First-principles data

In5Ga2Sb7 in I-4m2
functional: DFT (r2SCAN)
volume: 33.4 Å³/atom

Gd2BiO2 in I4/mmm, +1% uniaxial strain along [001]
functional: BEEF-vdW
volume: 21.8 Å³/atom

C5Mo2Si3 in R3m
functional: DFT (PBEsol)
volume: 11.2 Å³/atom

C2GeSi7 in R3m
functional: SevenNet-0 (machine-learned potential)
volume: 15.7 Å³/atom